First-principles data

Q: What does PBEsol give for Bi2 Ge1 Sn1 Te5 (Cm) (+3.6% uniaxial strain along [100], other dimensions held)?
A: The total energy per atom referenced to zero strain is 7.557 meV atom⁻¹ and the uniaxial stress σ (positive in tension) is 2.001 GPa.

Q: What does LDA give for a freestanding sheet of ordered InSe₀.₅S₀.₅ (+2.4% biaxial strain in its plane) (remark: doubtful)?
A: The conduction band minimum below the vacuum level is 4.96 eV.

Q: What does PBE give for Al1 As1 Ga1 Sb1 (P3m1) (-0.5% biaxial strain in the (0001) plane)?
A: The minimum optical phonon frequency ω_min at the Γ point (imaginary modes negative) is 48.37 1/cm.

Q: What does PBEsol give for Cd2 Mg1 Se3 (P3m1) (+4.5% uniaxial strain along [1-100])?
A: The mean atomic volume is 27.7 Å3/atom.

Task: estimate the MACE-MPA-0 (machine-learned potential) result for omeiite (OsAs2) (Pnnm) (+1.5% biaxial strain in the (010) plane).
Answer: total energy per atom referenced to zero strain 9.102 meV atom⁻¹ and mean in-plane normal stress in the tension-positive convention 5.550 GPa

Task: estimate the optB88-vdW result for Ag2 Ge1 Pb1 Se4 (Ama2) (remark: doubtful: it includes the strain energy of another functional's geometry).
Answer: E_f -0.26 eV atom⁻¹

Q: What does r2SCAN give for Al1 Ga2 N3 (R3)?
A: The orientationally averaged effective hole mass (harmonic average) is 0.542 m₀.

Task: estimate the r2SCAN result for O6 Ru1 Sr2 Zr1 (I4/m) (remark: doubtful: it includes the strain energy of another functional's geometry).
Answer: E_f -2.87 eV atom⁻¹